compound & case & functional & remark & result \\
\hline
5-cation-layer free-standing R3 HfO2(111) slab & indexed on a 5.1 × 5.1 × 5.1 Å cell, at -1.5% biaxial strain, bare, faces named by its polarization as cut & r2SCAN+rVV10 & not checked against measurements; the film left that phase as it relaxed, and what it became depends on the search & (E_slab − N·E_bulk)/(2A), with E_bulk at the same strain as the slab 1.159 J/m^2; energy with respect to strain-free monoclinic bulk (P21/c) 517.0 meV per cation; difference in vacuum energy level, positively poled face minus negatively poled face 0.00 eV \\
free-standing (001) slab of polar orthorhombic (Pca21) ZrO2 with 6 cation layers & polar axis ∥ c, 2 × (F⁻ added at the P+ face, O → F at the P− face)/27 Å², faces defined by as-cut P & LDA on r2SCAN+rVV10 geometries & not checked against measurements; the film left that phase as it relaxed, and what it became depends on the search & surface excess energy per unit area, averaged over the top and bottom surfaces and referenced to the crystal and free HF and H2O at 0 K -0.124 J/m^2; energy with respect to the bulk monoclinic (P21/c) phase and isolated HF and H2O molecules at 0 K 5.7 meV per cation; difference in vacuum energy level, positively poled face minus negatively poled face 0.00 eV \\